| Formula | System | Method | Result |
|---|---|---|---|
| solid Ti(dme)Cl4 | molecular solid, space group: I-42d, formula units per primitive cell: 4 | rev-vdW-DF2 | mean Ti-Cl bond length 2.274 Å; mean Ti-O bond length 2.195 Å; shortest intermolecular Cl-H contact 2.73 Å; shortest intermolecular Cl-Cl contact 3.46 Å; shortest intermolecular Cl-C contact 3.55 Å |
| Ti(C7H13BN)Cl3 crystal | crystal type: molecular, space group: P21, formula units per primitive cell: 2 | rev-vdW-DF2 | mean Ti-Cl bond length 2.246 Å; mean Ti-B bond length 2.510 Å; mean Ti-C bond length 2.349 Å; mean Ti-N bond length 2.297 Å; shortest intermolecular Cl-H contact 2.72 Å; shortest intermolecular Cl-B contact 3.47 Å |
| solid Ti(C5Me5)(C5H7N2)Cl2 (C5H7N2 has SMILES Cc1cc(C)[n-]n1) | molecular solid, space group: P-1, formula units per primitive cell: 2 | rev-vdW-DF2 | mean Ti-Cl bond length 2.304 Å; mean Ti-N bond length 2.034 Å; mean Ti-C bond length 2.369 Å; shortest intermolecular Cl-H contact 2.76 Å; shortest intermolecular C-H contact 2.76 Å; shortest intermolecular C-C contact 3.34 Å |
| solid Ti(C5H5)(C3H3N2)Cl2 (C3H3N2 has SMILES c1cn[n-]c1) | molecular crystal of Pbca symmetry, primitive cell containing 8 formula units | rev-vdW-DF2 | mean Ti-Cl bond length 2.297 Å; mean Ti-N bond length 2.034 Å; mean Ti-C bond length 2.361 Å; shortest intermolecular C-C contact 3.25 Å; shortest intermolecular Cl-H contact 2.76 Å; shortest intermolecular C-H contact 2.73 Å |
| solid Ti(C11H21Si2)(C5H4SiMe3)Cl2 (C11H21Si2 has SMILES C[Si](C)(C)c1cc[c-]([Si](C)(C)C)c1, C5H4SiMe3 has SMILES C[Si](C)(C)c1cc[cH-]c1) | molecular solid, space group: P21/c, formula units per primitive cell: 4 | rev-vdW-DF2 | mean Ti-Cl bond length 2.363 Å; mean Ti-C bond length 2.406 Å; shortest intermolecular H-H contact 2.12 Å; shortest intermolecular C-H contact 2.72 Å; shortest intermolecular Cl-H contact 2.77 Å; shortest intermolecular Ti-C contact 4.37 Å |